rocksalt-structured AlN with 8.33% of its cation sites taken by Ga and 8.33% by Y, stress-free, one quasi-random Al40Ga4Y4N48 cell | r2SCAN+rVV10 | mean Bader charge on Al atoms: 2.53 e | mean Bader charge on Y atoms: 1.98 e | mean Bader charge on Ga atoms: 1.74 e | mean Bader charge on N atoms: -2.42 e
rocksalt-structured Al0.67Sc0.33N with 4.17% of its cation sites taken by Zn and 4.17% by Hf, stress-free, one quasi-random Al28Sc16Hf2Zn2N48 cell | r2SCAN+rVV10 | mean Bader charge on Al atoms: 2.52 e | mean Bader charge on Sc atoms: 1.89 e | mean Bader charge on Zn atoms: 1.14 e | mean Bader charge on Hf atoms: 2.41 e | mean Bader charge on N atoms: -2.25 e
AlN, layered hexagonal, buckling suppressed by constraint, Hf dopant on 6.25% and compensating V_cation on 2.08% of cation sites, clamped to the wurtzite phase's (0001) plane at -3% biaxial strain, one quasi-random Al44Hf3N48 cell | r2SCAN+rVV10 | mean Bader charge on Al atoms: 2.52 e | mean Bader charge on Hf atoms: 2.33 e | mean Bader charge on N atoms: -2.46 e
calcium and titanium co-doped AlN, hexagonal BN-like polymorph with planarity enforced, 8.33% and 8.33% of cation sites respectively, clamped to the wurtzite phase's (0001) plane at +2% biaxial strain, one quasi-random Al40Ca4Ti4N48 cell | r2SCAN+rVV10 | mean Bader charge on Al atoms: 2.52 e | mean Bader charge on Ca atoms: 1.36 e | mean Bader charge on Ti atoms: 2.06 e | mean Bader charge on N atoms: -2.38 e